Computed values

r2SCAN+rVV10 gives gold(111) deposited on wurtzite-structured gallium nitride (101̄0) an interfacial spacing d of 2.24 Å.
r2SCAN+rVV10 gives cubic actinium dihydride (110) on monoclinic CuAl(001) a separation work of 2.52 J m-2, a smallest cross-interface atomic separation of 1.65 Å and a work function of AcH₂ minus that of CuAl of -2.71 eV.